Computed values

Li2SnS2Cl2 [R-3m] was studied in r²SCAN, where its enthalpy of formation equals -1.3 eV per atom.